| Formula | Space group | System | Theory | Remark | Result |
|---|---|---|---|---|---|
| TiMnFeAl | No. 216 | - | PBEsol+DMFT | - | largest lasting moment of a d shell in the paramagnet 2.102 μB; largest instantaneous moment of a d shell 2.676 μB |
| La2FeAlO6 | No. 87 | point defect Zn_Fe, on 1 of 4 sublattice sites | r2SCAN+rVV10 | not the ground state | calculated widest gap near the Fermi level 0.499 eV; calculated gap between filled and empty levels 0.385 eV |
| Mg2Pt3Pd8(010) surface | No. 2 | 5.9 Å thick film | HSE06 | - | work function 4.53 eV |
| CrRhAs | P-62m | (10-10) surface, 5.5 Å film | AM05 | not the ground state | net magnetic moment 1.23 μB per atom |
| Mg4PtCu | No. 97 | neutral point defect V_Cu, 48-atom cell, μ_i = μ_i(pure element) | PBEsol | doubtful | formation energy 0.75 eV |
| WRu2Ga | P4/mmm | Al substituting for Ga, 1 in 8 | r2SCAN+SOC | - | density of states within about 0.4 eV of the Fermi level 0.579 states/eV per atom |
| LaYS3 | No. 11 | point defect P_S (5-fold site), on 1 of 24 sublattice sites | HSE06 | - | calculated widest gap near the Fermi level 1.309 eV; calculated gap between filled and empty levels 1.309 eV; net spin moment of the cell 1 μB |
| ordered GeSe0.5Te0.5 | No. 11 | freestanding sheet, 2-layer slab | rev-vdW-DF2 | - | ionization potential 4.47 eV |
| cubic SrTiO3 | Pm-3m | W substituting for Ti, 1 in 8 | r²SCAN | - | lattice constant a 3.919 Å; mean distance from the doped site to its 6 nearest neighbours 1.935 Å; change in volume per atom 0.965 % |
| HfNb2Mo3N6 | No. 149 | point defect Ta_Nb (site 2 of 2), on 1 of 6 sublattice sites | r²SCAN | - | density of states within about 0.4 eV of the Fermi level 0.364 states/eV per atom |
| Mg2RuSn(0001) surface | No. 194 | 8.6 Å thick film | MACE-MPA-0 (machine-learned potential) | - | surface energy 0.84 J/m² |
| CaTaGe | P4/nmm | (101) surface, 14.3 Å film | r²SCAN | - | mean distance to the nearest neighbour 2.785 Å; distance between the film's outermost nuclei 13.39 Å; shortest distance between two atoms 2.572 Å |
| MoCr2 | No. 227 | neutral point defect Mo_Cr, 24-atom supercell | SCAN | - | density of states within about 0.4 eV of the Fermi level 1.171 states/eV per atom |
| Pd4Sn | No. 43 | neutral point defect V_Pd (12-fold site), 30-atom supercell | SG4 | - | density of states within about 0.4 eV of the Fermi level 0.638 states/eV per atom |
| BaV2O6 | No. 12 | - | HSE06 | - | calculated band gap 4.47 eV |
| SnB2O3F2 | No. 157 | freestanding sheet, 1L nanosheet | HSE06+BSE | - | binding energy of the lowest direct exciton 2.061 eV; energy of the lowest bright exciton 3.149 eV |
| La3ScZn4 | P4/mmm | (110) surface, 7.4 Å film | HSE06 | - | work function 3.22 eV |
| SrPd2GaSi(100) surface | No. 129 | 8.6 Å thick film | LDA | doubtful: it includes the strain energy of another functional's geometry | surface energy 1.16 J/m² |
| Y2Pd6B | No. 123 | neutral point defect V_Y, 36-atom supercell | GAM | - | density of states within about 0.4 eV of the Fermi level 0.306 states/eV per atom |
| V5Mo3 | P4/mmm | W substituting for Mo (site 2 of 2), 1 in 12 | HSEsol | - | density of states within about 0.4 eV of the Fermi level 0.856 states/eV per atom |
| TaV5C6(010) surface | No. 12 | 8.9 Å thick film | PBEsol | - | surface energy 3.33 J/m² |
| Fe5Pt3Pd2 | No. 123 | - | MACE-MPA-0 (machine-learned potential) | - | volume 14.1 Å³ per atom |
| Pb2SnSeTe2 | P3m1 | - | MS0 | doubtful | mean electron effective mass 0.12 electron masses |
| ordered Sn0.75Ge0.25O2 | No. 71 | - | HSE06 | - | calculated widest gap near the Fermi level 2.829 eV; calculated gap between filled and empty levels 2.829 eV |
| Na3ScF6(001) surface | No. 14 | 4.1 Å thick film | HSE06 | - | surface energy 0.44 J/m² |
| YZn2Ge2(001) surface | No. 63 | 6.0 Å thick film | r²SCAN | - | surface energy 1.17 J/m² |
| ordered MoSe1.5Te0.5 | No. 6 | freestanding sheet, 1L nanosheet | r2SCAN+rVV10 | - | cleavage energy 0.33 J/m² |
| pilsenite (Bi4Te3) | - | (11-20) surface, 9.0 Å thick film | r²SCAN | - | ionization potential 4.20 eV |
| PdNi3(010) surface | No. 12 | 7.7 Å thick film | PBEsol | - | surface energy 2.34 J/m² |
| Y5Au4Al | P4/mmm | (110) surface, 10.1 Å film | PBEsol | - | work function 3.42 eV |
| MnCo5(101) surface | No. 123 | 4.7 Å thick film | PBEsol+SOC | - | density of states within about 0.2 eV of the Fermi level 1.180 states/eV per atom; largest spin moment on one atom 3.363 μB; largest orbital moment on one atom, in size 0.110 μB |
| MoPt6Pd | No. 123 | neutral point defect V_Mo, 32-atom cell, μ_i = μ_i(pure element) | r²SCAN | doubtful | formation energy 1.50 eV |